According to DFT (r2SCAN), the (001) surface of Mo4Zn3Al8Si [P4/mmm] has a surface formation energy of 1.93 J/m².
According to r²SCAN+rVV10, triclinic C6H8O2N2S [P-1, triclinic] has a density of 1.59 g/cm^3, a decomposition energy (negative if stable) of 165 meV atom⁻¹ and a cohesive energy Ec of 4.69 eV per atom.